Computed values

When a two-dimensional crystal of tantalum(IV) sulfide is calculated with rev-vdW-DF2, the WF is 6.1 eV.